We ran PBEsol on ZrSnS4 (space group P-4m2) and found that its E_form is -0.82 eV atom⁻¹. We ran PBE on K2Sr8Si3S5 (space group Fmm2) and found that its E_form is -0.98 eV atom⁻¹. We ran PBEsol on Zr3C2 (space group P63/mmc) and found that its E_form is -0.78 eV atom⁻¹. We ran PBEsol on NiCu7In4 (space group P-3m1) and found that its E_form is 0.02 eV atom⁻¹. When GeBi2S2Te2 (space group Imm2) is calculated with r²SCAN+rVV10 (remark: doubtful: it includes the strain energy of another functional's geometry), the E_form is -0.17 eV atom⁻¹. We ran PBE on KLaTi2O6 (space group Amm2) and found that its E_form is -3.06 eV atom⁻¹. We ran PBE on CuAs2 (space group Pnnm) and found that its E_form is 0.08 eV atom⁻¹. We ran LDA on Ge2YGaTe5 (space group R3m) and found that its E_form is -0.46 eV atom⁻¹.